Relaxed structures from a DFT study of these cases:
- an O vacancy with added 2 F near the interface of orthorhombic Hf0.5Zr0.5O2(100) on amorphous Al2O3
- an O vacancy near the interface of orthorhombic Hf0.5Zr0.5O2(100) on amorphous Al2O3

They can include metastable forms and reference structures, such as a clean host or a free molecule. Learned potentials proposed many of the starting structures, and made any amorphous part.

A periodic cell (Al54F2Hf25O180Zr25, charge +1, net moment 1 μB), relaxed in HSE06:
286
Lattice="11.3069 0 0 0.0483 11.343 0 0 0 24.4208" pbc="T T T"
O 6.206 1.601 0.106
O 7.108 3.972 0.072
O 3.616 8.187 0.111
O 7.528 8.687 0.099
O 4.483 10.786 0.091
O 1.391 3.4 0.186
O 4.7 4.502 0.232
O 8.626 6.112 0.172
O 10.069 10.086 0.384
O 8.963 2.192 0.483
O 11.132 6.469 0.524
O 1.803 10.998 0.519
Zr 6.411 11.111 0.935
Zr 4.144 6.393 1.047
Zr 1.911 1.639 1.136
Zr 8.868 4.26 1.15
Zr 11.097 8.328 1.224
Hf 1.075 5.076 1.42
Hf 9.865 0.627 1.545
Hf 5.538 3.051 1.464
Hf 7.549 7.222 1.496
Hf 3.242 9.741 1.453
O 3.777 1.836 1.812
O 8.153 10.967 1.962
O 10.644 4.062 2.084
O 1.532 8.62 2.074
O 5.923 6.199 2.238
O 9.446 7.936 2.417
O 0.41 1.156 2.489
O 2.796 5.658 2.523
O 5.08 10.229 2.462
O 7.304 3.427 2.569
O 6.054 1.23 2.707
O 3.852 8.016 2.733
O 1.621 3.416 2.795
O 8.363 5.684 2.8
O 10.554 10.303 2.868
O 0.381 6.425 3.103
O 7.097 8.563 3.095
O 2.645 10.967 3.111
O 9.394 1.79 3.205
O 4.882 3.966 3.217
Zr 4.345 0.65 3.711
Zr 8.79 9.667 3.692
Zr 11.144 2.904 3.774
Zr 2.11 7.441 3.779
Zr 6.589 5.141 3.855
Hf 7.558 1.858 4.067
Hf 3.071 4.1 4.107
Hf 9.883 6.384 4.069
Hf 5.325 8.664 4.075
Hf 0.803 10.909 4.091
O 3.195 2.041 4.633
O 7.739 11.133 4.631
O 10.022 4.357 4.679
O 5.463 6.634 4.71
O 0.961 8.877 4.656
O 0.159 1.295 5.122
O 2.421 5.842 5.122
O 9.223 8.117 5.083
O 4.7 10.404 5.112
O 6.945 3.551 5.187
O 5.814 1.312 5.369
O 1.317 3.563 5.412
O 8.105 5.843 5.39
O 3.563 8.137 5.383
O 10.391 10.383 5.444
O 8.858 2.054 5.82
O 4.353 4.318 5.842
O 11.139 6.597 5.81
O 6.635 8.876 5.797
O 2.106 11.109 5.828
Zr 1.961 1.799 6.39
Zr 8.754 4.096 6.403
Zr 4.235 6.378 6.396
Zr 11.015 8.646 6.39
Zr 6.516 10.914 6.372
Hf 9.988 0.632 6.712
Hf 5.497 2.888 6.729
Hf 0.97 5.164 6.712
Hf 7.758 7.437 6.703
Hf 3.268 9.714 6.729
O 3.787 1.739 7.308
O 10.579 4.033 7.33
O 6.081 6.287 7.266
O 1.536 8.626 7.312
O 8.319 10.848 7.311
O 0.463 1.13 7.724
O 2.734 5.688 7.701
O 7.264 3.428 7.76
O 9.523 7.97 7.754
O 5.058 10.22 7.791
O 6.152 1.167 8.023
O 1.62 3.404 8.043
O 8.446 5.684 8.011
O 3.909 7.974 8.004
O 10.643 10.222 8.044
O 9.418 1.812 8.466
O 4.918 4 8.491
O 0.391 6.328 8.453
O 7.173 8.544 8.46
O 2.706 10.826 8.505
Zr 4.406 0.587 9.029
Zr 11.129 2.879 9.029
Zr 6.623 5.171 9.014
Zr 2.134 7.404 8.989
Zr 8.844 9.736 9.062
Hf 9.886 6.427 9.324
Hf 0.839 10.816 9.288
Hf 7.605 1.894 9.379
Hf 3.109 4.008 9.35
Hf 5.384 8.587 9.402
O 5.388 6.551 9.845
O 3.243 1.977 9.95
O 0.944 8.815 9.937
O 7.761 11.21 9.969
O 10.19 4.433 10.074
O 2.463 5.746 10.222
O 0.214 1.203 10.277
O 7.066 3.623 10.354
O 9.292 8.145 10.406
O 4.759 10.342 10.515
O 8.108 5.897 10.576
O 5.781 1.364 10.695
O 1.348 3.473 10.689
O 3.519 8.069 10.667
O 10.37 10.445 10.663
O 6.809 8.911 11.024
O 8.942 2.108 11.096
O 4.371 4.24 11.234
O 11.093 6.684 11.176
O 2.1 10.926 11.216
Zr 1.906 1.571 11.518
Zr 4.065 6.269 11.631
Zr 11.056 8.755 11.634
Zr 8.682 4.17 11.695
Zr 6.558 10.872 11.679
Hf 0.722 5.066 11.775
Hf 7.87 7.405 11.928
Hf 10.031 0.734 12.068
Hf 3.385 9.546 12.119
Hf 5.36 2.734 12.193
O 5.894 6.859 12.33
O 8.481 10.77 12.637
O 10.535 4.132 12.731
O 2.265 5.85 12.723
O 0.394 1.675 12.833
O 3.432 1.985 12.797
O 1.443 8.576 12.821
O 7.105 3.406 12.95
O 8.324 5.746 13.138
O 6.116 0.886 13.19
O 9.581 8.155 13.161
O 5.206 9.726 13.188
O 10.945 10.363 13.319
O 3.76 7.644 13.385
O 9.388 2.029 13.786
F 7.284 8.217 13.849
Al 5.527 7.764 13.876
O 2.869 10.425 13.913
Al 9.266 9.855 14.009
Al 10.995 2.902 14.106
Al 2.082 7.1 14.069
Al 3.007 2.934 14.211
O 1.427 3.73 14.207
O 4.492 3.819 14.154
Al 1.214 9.842 14.279
Al 7.906 2.732 14.351
O 0.299 6.406 14.49
Al 6.502 0.247 14.793
Al 7.657 5.699 14.783
O 5.918 6.097 14.778
Al 10.122 7.332 14.753
Al 4.226 9.937 15.02
Al 4.476 5.193 15.229
O 7.975 10.517 15.165
O 2.769 5.817 15.344
O 1.698 8.37 15.315
F 0.143 1.735 15.381
O 7.054 1.741 15.46
O 8.024 4.109 15.458
Al 0.921 5.002 15.468
O 5.278 8.5 15.479
O 10.184 8.999 15.452
O 10.681 4.083 15.619
O 2.549 2.197 15.749
O 8.848 6.624 15.738
O 0.893 10.812 15.759
O 5.139 11.289 15.761
Al 1.395 1.008 16.47
O 3.312 9.908 16.56
Al 9.314 3.98 16.719
Al 11.085 9.885 16.705
Al 8.266 10.261 16.907
O 4.449 4.876 16.966
Al 6.113 8.143 17.01
Al 2.279 8.622 16.981
Al 7.332 1.957 17.161
O 9.068 2.306 17.341
O 1.206 5.219 17.263
O 7.855 8.615 17.312
O 6.626 6.455 17.437
Al 2.949 5.644 17.536
O 9.845 10.841 17.453
Al 4.345 11.051 17.452
O 7.32 0.246 17.686
O 2.752 0.734 17.703
Al 8.536 6.881 17.703
O 6.435 3.194 17.846
O 3.136 7.358 17.812
O 0.398 1.35 17.881
Al 5.956 4.835 17.916
O 0.797 9.108 17.896
O 5.374 9.432 17.938
O 8.924 5.085 18.026
Al 10.024 1.128 18.338
O 10.339 7.131 18.275
Al 0.23 5.84 18.616
O 5.073 0.378 18.927
Al 1.655 1.089 19.159
O 3.14 5.331 19.339
Al 6.883 0.109 19.397
Al 0.069 8.296 19.357
O 1.233 6.956 19.53
Al 5.008 9.194 19.609
O 5.879 4.919 19.678
O 7.979 6.824 19.73
O 10.191 2.136 19.845
O 1.692 2.837 19.777
O 10.842 4.724 19.775
Al 3.074 7.228 19.794
O 8.839 0.199 19.896
O 5.007 7.466 19.888
O 3.236 9.18 19.856
Al 9.037 5.136 19.968
O 0.555 11.177 20.026
O 9.846 8.896 20.151
O 6.826 1.61 20.349
O 8.107 3.707 20.343
Al 3.065 3.872 20.28
O 6.395 10.061 20.342
O 2.806 0.505 20.418
Al 4.469 1.077 20.42
O 4.463 2.83 20.363
Al 0.095 3.206 20.433
Al 6.317 6.442 20.351
Al 6.278 3.37 20.506
Al 8.597 1.994 20.652
Al 2.064 10.23 20.74
Al 10.268 10.584 20.661
O 0.837 8.921 20.992
Al 8.904 7.703 21.151
O 9.321 6 21.571
O 3.044 7.173 21.822
O 4.995 0.311 21.958
O 2.517 4.302 21.96
O 7.736 8.729 22.028
O 0.219 2.78 22.147
O 6.425 6.256 22.09
Al 6.312 10.314 22.1
O 6.241 3.516 22.311
O 8.733 2.052 22.416
Al 0.265 8.112 22.427
O 2.782 10.114 22.415
O 10.267 10.572 22.412
O 0.464 6.357 22.462
O 5.295 8.905 22.55
Al 2.126 5.911 22.657
Al 3.592 8.568 22.801
Al 1.79 2.993 22.936
O 9.857 7.991 22.908
Al 3.643 0.152 23.105
Al 6.587 7.792 23.108
Al 10.055 6.005 23.299
O 2.723 1.605 23.391
Al 7.308 2.499 23.425
Al 10.183 2.478 23.422
Al 6.059 4.987 23.417
Al 8.835 9.589 23.406
O 7.413 10.876 23.394
O 10.03 4.231 23.789
O 0.803 8.952 23.84
Al 0.229 10.687 23.819
O 11.129 1.101 24.238
O 5.922 6.698 24.34
O 2.421 5.838 24.385

A periodic cell (Al54F2Hf25O180Zr25), relaxed in HSE06:
286
Lattice="11.3069 0 0 0.0483 11.343 0 0 0 24.4208" pbc="T T T"
O 7.108 3.956 0.047
O 6.196 1.599 0.093
O 3.615 8.174 0.122
O 7.548 8.66 0.102
O 4.473 10.789 0.097
O 1.372 3.385 0.167
O 4.7 4.495 0.231
O 8.624 6.093 0.172
O 10.074 10.062 0.4
O 8.992 2.184 0.515
O 11.13 6.448 0.524
O 1.795 10.982 0.53
Zr 6.407 11.112 0.932
Zr 1.907 1.631 1.125
Zr 8.865 4.24 1.147
Zr 4.143 6.384 1.053
Zr 11.101 8.301 1.232
Hf 1.075 5.06 1.416
Hf 5.535 3.046 1.462
Hf 7.554 7.206 1.5
Hf 3.242 9.734 1.456
Hf 9.87 0.611 1.551
O 3.771 1.833 1.806
O 8.148 10.96 1.965
O 10.642 4.061 2.087
O 1.533 8.616 2.08
O 5.924 6.185 2.235
O 9.444 7.925 2.424
O 0.413 1.148 2.49
O 2.792 5.651 2.524
O 5.082 10.224 2.464
O 7.301 3.42 2.56
O 6.05 1.228 2.705
O 3.853 8.01 2.739
O 1.62 3.41 2.79
O 8.362 5.672 2.804
O 10.546 10.298 2.888
O 0.377 6.431 3.097
O 7.094 8.553 3.095
O 2.647 10.957 3.118
O 9.396 1.782 3.214
O 4.878 3.961 3.213
Zr 4.341 0.646 3.716
Zr 8.781 9.66 3.697
Zr 11.142 2.899 3.775
Zr 2.108 7.441 3.784
Zr 6.586 5.138 3.859
Hf 7.559 1.852 4.068
Hf 3.07 4.097 4.107
Hf 9.882 6.381 4.072
Hf 5.324 8.665 4.08
Hf 0.802 10.905 4.101
O 3.195 2.039 4.632
O 7.739 11.13 4.635
O 10.025 4.354 4.677
O 5.459 6.633 4.702
O 0.962 8.875 4.662
O 0.158 1.296 5.124
O 2.419 5.841 5.118
O 9.222 8.117 5.088
O 4.699 10.405 5.117
O 6.945 3.546 5.178
O 5.816 1.309 5.372
O 1.321 3.562 5.414
O 8.105 5.842 5.389
O 3.564 8.139 5.387
O 10.399 10.383 5.464
O 8.856 2.051 5.821
O 4.358 4.322 5.831
O 11.139 6.597 5.812
O 6.638 8.878 5.797
O 2.107 11.111 5.832
Zr 1.955 1.8 6.401
Zr 8.753 4.095 6.407
Zr 4.236 6.38 6.398
Zr 11.015 8.645 6.406
Zr 6.516 10.914 6.383
Hf 9.985 0.634 6.726
Hf 5.492 2.89 6.73
Hf 0.969 5.164 6.716
Hf 7.77 7.44 6.709
Hf 3.267 9.717 6.741
O 3.784 1.744 7.306
O 10.579 4.033 7.321
O 6.085 6.294 7.253
O 1.536 8.631 7.317
O 8.316 10.849 7.32
O 0.461 1.131 7.724
O 7.257 3.435 7.746
O 2.732 5.695 7.689
O 9.529 7.971 7.762
O 5.057 10.228 7.798
O 6.143 1.175 8.032
O 8.452 5.691 8.007
O 3.912 7.98 8.005
O 1.611 3.416 8.056
O 10.635 10.227 8.066
O 9.411 1.822 8.466
O 4.91 4.015 8.476
O 0.396 6.322 8.463
O 7.177 8.549 8.454
O 2.704 10.829 8.511
Zr 4.399 0.603 9.047
Zr 11.117 2.895 9.041
Zr 6.624 5.185 9.008
Zr 2.143 7.401 9.003
Zr 8.838 9.732 9.085
Hf 9.9 6.406 9.348
Hf 0.837 10.818 9.306
Hf 7.6 1.901 9.387
Hf 3.112 4.023 9.359
Hf 5.388 8.602 9.407
O 5.401 6.571 9.833
O 3.212 1.989 9.936
O 0.947 8.805 9.947
O 10.121 4.41 10.047
O 7.766 11.222 9.975
O 2.516 5.768 10.209
O 0.201 1.216 10.266
O 7.068 3.64 10.325
O 9.322 8.136 10.416
O 4.764 10.359 10.517
O 8.089 5.925 10.567
O 5.763 1.382 10.713
O 1.327 3.519 10.731
O 3.536 8.09 10.668
O 10.379 10.435 10.686
O 6.835 8.939 11.004
O 8.908 2.1 11.109
O 4.386 4.252 11.207
O 11.105 6.633 11.232
O 2.097 10.939 11.212
Zr 1.885 1.589 11.523
Zr 4.078 6.283 11.627
Zr 8.639 4.187 11.684
Zr 11.075 8.737 11.655
Zr 6.553 10.899 11.695
Hf 7.883 7.433 11.927
Hf 0.724 5.023 11.95
Hf 10.006 0.734 12.076
Hf 3.397 9.568 12.123
Hf 5.306 2.756 12.244
O 5.904 6.897 12.317
O 10.43 4.101 12.741
O 2.31 5.928 12.709
O 8.475 10.761 12.651
O 0.364 1.671 12.822
O 3.405 1.995 12.77
O 1.464 8.604 12.823
O 7.087 3.42 12.952
O 8.304 5.775 13.121
O 6.133 0.906 13.215
O 9.595 8.177 13.187
O 5.233 9.755 13.173
O 10.955 10.372 13.338
O 3.78 7.692 13.403
O 9.364 1.985 13.815
Al 5.542 7.771 13.876
F 7.299 8.225 13.856
O 2.897 10.432 13.914
O 1.362 3.838 14.005
Al 9.283 9.879 14.031
Al 10.973 2.889 14.105
O 4.429 3.853 14.064
Al 2.1 7.142 14.062
Al 2.926 2.917 14.232
Al 7.891 2.733 14.349
Al 1.236 9.886 14.295
O 0.301 6.421 14.438
Al 6.517 0.267 14.82
Al 7.654 5.73 14.765
O 5.908 6.096 14.759
Al 10.145 7.369 14.775
Al 4.26 9.948 15.017
Al 4.464 5.176 15.196
O 8.009 10.556 15.195
O 2.757 5.815 15.332
O 1.67 8.381 15.318
F 0.168 1.776 15.375
O 8.011 4.138 15.427
Al 0.931 5.01 15.418
O 7.036 1.772 15.489
O 5.326 8.513 15.47
O 10.192 9.037 15.494
O 10.685 4.116 15.588
O 2.727 2.097 15.664
O 8.863 6.635 15.735
O 0.94 10.863 15.77
O 5.189 11.255 15.8
Al 1.581 1.082 16.433
O 3.34 9.87 16.536
Al 9.306 4.048 16.665
Al 11.133 9.95 16.716
O 4.466 4.894 16.942
Al 8.309 10.297 16.935
Al 6.145 8.166 17.002
Al 2.279 8.62 16.98
Al 7.336 1.973 17.186
O 1.196 5.219 17.235
O 9.082 2.365 17.255
O 7.888 8.645 17.33
O 6.644 6.478 17.425
Al 2.944 5.626 17.513
O 9.892 10.917 17.483
Al 4.335 11.032 17.468
O 7.381 0.275 17.747
Al 8.544 6.897 17.717
O 2.747 0.593 17.809
O 0.509 1.462 17.831
O 3.113 7.341 17.813
O 6.455 3.215 17.882
Al 5.964 4.857 17.901
O 0.796 9.1 17.899
O 5.375 9.409 17.947
O 8.903 5.093 18.017
Al 10.146 1.264 18.145
O 10.344 7.109 18.286
Al 0.232 5.81 18.612
O 5.089 0.341 18.944
Al 1.681 1.042 19.168
O 3.126 5.3 19.321
Al 0.077 8.28 19.361
Al 6.893 0.072 19.451
O 1.223 6.924 19.543
Al 4.983 9.177 19.608
O 10.826 4.657 19.738
O 5.888 4.933 19.666
O 7.974 6.827 19.729
O 10.142 2.031 19.778
O 1.675 2.795 19.808
Al 3.063 7.203 19.786
O 4.985 7.448 19.895
O 3.218 9.158 19.858
Al 9.028 5.107 19.955
O 0.549 11.158 20.021
O 8.694 0.098 20.143
O 9.859 8.878 20.153
O 4.449 2.825 20.34
O 8.118 3.664 20.335
Al 3.039 3.846 20.274
Al 4.482 1.066 20.423
O 6.773 1.612 20.354
Al 0.051 3.124 20.396
Al 6.313 6.449 20.353
O 6.356 10.015 20.362
O 2.809 0.497 20.492
Al 6.268 3.368 20.464
Al 8.559 1.916 20.66
Al 10.239 10.582 20.669
Al 2.061 10.214 20.752
O 0.85 8.894 20.999
Al 8.908 7.69 21.146
O 9.328 5.98 21.551
O 3.05 7.144 21.833
O 5.01 0.305 21.976
O 2.495 4.275 21.96
O 7.747 8.72 22.034
O 0.171 2.733 22.122
O 6.439 6.256 22.09
Al 6.319 10.294 22.109
O 6.207 3.534 22.281
O 8.7 2.045 22.43
Al 0.266 8.096 22.432
O 2.785 10.082 22.429
O 10.297 10.534 22.428
O 0.464 6.338 22.466
O 5.302 8.89 22.58
Al 2.123 5.884 22.66
Al 3.599 8.54 22.808
Al 1.75 2.958 22.911
O 9.858 7.962 22.91
Al 3.637 0.138 23.09
Al 6.601 7.782 23.116
Al 10.053 5.986 23.29
O 2.699 1.583 23.39
Al 7.247 2.505 23.374
Al 10.157 2.455 23.431
Al 6.053 4.989 23.411
Al 8.846 9.57 23.41
O 7.412 10.853 23.416
O 10.025 4.214 23.783
Al 0.235 10.662 23.831
O 0.804 8.922 23.855
O 11.125 1.079 24.236
O 5.919 6.686 24.339
O 2.421 5.823 24.389

A periodic cell (Al54F2Hf25O180Zr25, charge +2), relaxed in HSE06:
286
Lattice="11.3069 0 0 0.0483 11.343 0 0 0 24.4208" pbc="T T T"
O 6.185 1.615 0.099
O 7.092 3.984 0.085
O 3.595 8.204 0.1
O 7.498 8.702 0.095
O 4.469 10.79 0.071
O 1.381 3.409 0.21
O 4.683 4.514 0.219
O 8.605 6.12 0.186
O 10.053 10.075 0.411
O 8.914 2.188 0.458
O 11.114 6.474 0.518
O 1.798 11.009 0.497
Zr 6.386 11.13 0.943
Zr 4.13 6.405 1.048
Zr 1.892 1.642 1.15
Zr 8.843 4.272 1.173
Zr 11.081 8.324 1.238
Hf 1.058 5.087 1.438
Hf 5.523 3.065 1.46
Hf 7.525 7.233 1.498
Hf 3.227 9.75 1.454
Hf 9.841 0.627 1.555
O 3.761 1.843 1.798
O 8.131 10.976 1.956
O 10.628 4.066 2.088
O 1.52 8.637 2.074
O 5.908 6.199 2.235
O 9.431 7.943 2.422
O 0.394 1.161 2.49
O 2.785 5.666 2.529
O 5.061 10.243 2.453
O 7.291 3.434 2.573
O 6.038 1.242 2.705
O 3.841 8.026 2.727
O 1.606 3.424 2.806
O 8.345 5.696 2.807
O 10.53 10.321 2.881
O 0.366 6.444 3.094
O 7.08 8.574 3.091
O 2.628 10.985 3.101
O 9.378 1.803 3.197
O 4.868 3.97 3.217
Zr 4.333 0.656 3.714
Zr 8.774 9.668 3.703
Zr 11.132 2.908 3.782
Zr 2.104 7.448 3.782
Zr 6.574 5.145 3.861
Hf 7.544 1.864 4.071
Hf 3.061 4.106 4.113
Hf 9.87 6.39 4.077
Hf 5.314 8.669 4.078
Hf 0.791 10.912 4.097
O 3.186 2.046 4.635
O 7.73 11.141 4.63
O 10.016 4.364 4.682
O 5.455 6.642 4.711
O 0.953 8.882 4.656
O 0.15 1.299 5.128
O 2.411 5.848 5.125
O 9.213 8.122 5.088
O 4.692 10.41 5.108
O 6.938 3.555 5.19
O 5.806 1.316 5.369
O 1.309 3.566 5.417
O 8.098 5.846 5.394
O 3.556 8.142 5.38
O 10.386 10.386 5.452
O 8.855 2.056 5.82
O 4.349 4.323 5.845
O 11.132 6.599 5.81
O 6.631 8.881 5.794
O 2.099 11.112 5.828
Zr 1.958 1.802 6.393
Zr 8.752 4.098 6.407
Zr 4.23 6.381 6.398
Zr 11.012 8.648 6.393
Zr 6.513 10.918 6.373
Hf 9.984 0.635 6.716
Hf 5.495 2.89 6.731
Hf 0.964 5.167 6.715
Hf 7.749 7.44 6.705
Hf 3.261 9.718 6.73
O 3.785 1.742 7.31
O 10.576 4.032 7.339
O 6.075 6.288 7.271
O 1.536 8.62 7.311
O 8.318 10.848 7.309
O 0.463 1.132 7.738
O 2.732 5.688 7.705
O 7.264 3.426 7.763
O 9.519 7.97 7.755
O 5.054 10.22 7.786
O 6.155 1.166 8.02
O 1.622 3.403 8.041
O 8.441 5.683 8.014
O 3.908 7.972 8
O 10.647 10.221 8.046
O 9.42 1.808 8.475
O 4.923 3.994 8.5
O 0.389 6.328 8.455
O 7.171 8.546 8.46
O 2.703 10.825 8.506
Zr 4.408 0.585 9.024
Zr 11.135 2.871 9.031
Zr 6.625 5.166 9.02
Zr 2.133 7.402 8.984
Zr 8.851 9.733 9.056
Hf 3.11 3.994 9.348
Hf 9.879 6.43 9.321
Hf 0.838 10.822 9.297
Hf 7.606 1.894 9.38
Hf 5.383 8.576 9.395
O 5.389 6.545 9.851
O 0.948 8.817 9.938
O 3.249 1.97 9.951
O 7.762 11.206 9.965
O 10.204 4.432 10.085
O 2.458 5.734 10.228
O 0.211 1.202 10.308
O 7.095 3.623 10.358
O 9.285 8.146 10.406
O 4.761 10.334 10.513
O 8.118 5.891 10.585
O 5.784 1.367 10.686
O 1.357 3.456 10.678
O 3.513 8.057 10.659
O 10.366 10.444 10.663
O 6.806 8.898 11.029
O 8.956 2.1 11.116
O 11.09 6.69 11.162
O 2.103 10.92 11.219
O 4.383 4.231 11.255
Zr 1.924 1.57 11.529
Zr 4.062 6.255 11.632
Zr 11.052 8.746 11.619
Zr 6.568 10.862 11.65
Zr 8.716 4.162 11.695
Hf 0.746 5.077 11.728
Hf 7.86 7.392 11.935
Hf 10.06 0.735 12.083
Hf 3.39 9.531 12.104
Hf 5.369 2.718 12.203
O 5.896 6.838 12.34
O 8.487 10.77 12.648
O 10.612 4.128 12.745
O 2.263 5.806 12.749
O 3.452 1.968 12.797
O 1.424 8.537 12.84
O 0.441 1.654 12.889
O 7.126 3.395 12.953
O 8.349 5.727 13.146
O 6.138 0.872 13.16
O 9.571 8.134 13.155
O 5.198 9.698 13.195
O 10.952 10.342 13.305
O 3.751 7.622 13.357
O 9.449 2.034 13.812
Al 5.503 7.748 13.882
F 7.261 8.188 13.885
O 2.854 10.396 13.899
Al 9.297 9.823 13.993
Al 11.062 2.907 14.133
Al 2.1 7.087 14.088
Al 7.948 2.728 14.34
Al 3.055 2.777 14.317
O 4.509 3.718 14.262
Al 1.208 9.795 14.258
O 1.522 3.636 14.39
O 0.334 6.414 14.534
Al 6.609 0.206 14.714
Al 10.118 7.282 14.733
Al 7.645 5.672 14.774
O 5.907 6.069 14.781
Al 4.201 9.94 14.996
Al 4.478 5.15 15.248
O 8.045 10.485 15.159
O 1.803 8.391 15.347
O 7.127 1.692 15.433
O 2.797 5.828 15.376
O 10.213 8.937 15.436
O 2.904 1.417 15.5
F 0.208 1.789 15.519
O 8.03 4.088 15.467
Al 0.962 4.991 15.481
O 5.162 8.451 15.502
O 10.692 4.105 15.619
O 8.835 6.602 15.729
O 0.83 10.758 15.727
O 5.29 11.167 15.692
Al 1.419 0.892 16.402
O 3.27 10.117 16.641
Al 9.331 3.991 16.712
Al 11.071 9.811 16.707
Al 8.26 10.245 16.902
O 3.191 1.377 16.954
O 4.447 4.86 16.994
Al 6.085 8.116 16.997
Al 2.334 8.705 17.018
Al 7.39 1.956 17.125
O 9.139 2.29 17.348
O 1.225 5.212 17.276
O 7.831 8.603 17.286
Al 4.582 11.077 17.335
O 6.621 6.443 17.436
O 9.849 10.807 17.448
Al 2.963 5.687 17.525
O 7.315 0.244 17.675
Al 8.533 6.883 17.654
O 6.49 3.188 17.81
O 3.169 7.404 17.814
O 0.571 1.095 17.946
Al 5.967 4.814 17.913
O 0.826 9.159 17.937
O 5.396 9.453 17.924
O 8.938 5.102 18.012
O 10.335 7.186 18.217
Al 10.069 1.077 18.314
Al 0.21 5.88 18.566
O 5.036 0.459 18.861
O 3.155 5.366 19.346
Al 6.852 0.155 19.379
Al 0.054 8.3 19.36
O 1.227 6.966 19.491
Al 1.265 1.21 19.558
Al 5.001 9.189 19.597
O 5.91 4.895 19.68
O 7.973 6.819 19.734
O 10.355 2.133 19.817
O 10.802 4.824 19.77
Al 3.065 7.236 19.8
O 8.88 0.251 19.854
O 1.632 2.932 19.875
O 5.014 7.468 19.869
O 3.235 9.177 19.86
Al 8.999 5.178 19.957
O 2.729 0.486 20.186
O 9.816 8.882 20.161
O 6.856 1.62 20.344
O 8.164 3.685 20.302
Al 3.075 3.927 20.309
Al 6.307 6.436 20.349
O 6.362 10.112 20.318
O 0.453 11.187 20.284
Al 4.379 1.095 20.362
O 4.441 2.841 20.367
Al 0.043 3.384 20.523
Al 6.303 3.356 20.526
Al 8.654 1.996 20.625
Al 2.036 10.199 20.727
Al 10.157 10.55 20.73
O 0.824 8.884 20.984
Al 8.878 7.689 21.185
O 9.278 5.981 21.595
O 3.024 7.198 21.818
O 4.903 0.325 21.893
O 2.528 4.343 21.985
O 7.703 8.736 22.017
O 6.391 6.265 22.089
Al 6.257 10.352 22.087
O 0.206 2.845 22.183
O 6.282 3.519 22.313
O 8.762 2.055 22.39
Al 0.236 8.1 22.431
O 2.752 10.152 22.384
O 0.444 6.346 22.456
O 5.26 8.927 22.519
O 10.16 10.551 22.461
Al 2.115 5.945 22.676
Al 3.561 8.598 22.798
O 9.827 7.978 22.907
Al 1.791 3.044 22.966
Al 3.61 0.172 23.117
Al 6.547 7.812 23.1
Al 10.025 6.005 23.32
O 2.695 1.626 23.352
Al 10.17 2.487 23.444
Al 6.053 4.991 23.421
Al 8.787 9.592 23.425
O 7.36 10.893 23.378
Al 7.347 2.496 23.454
O 10.001 4.235 23.809
O 0.781 8.958 23.827
Al 0.194 10.683 23.833
O 11.102 1.1 24.238
O 5.904 6.716 24.34
O 2.399 5.857 24.399
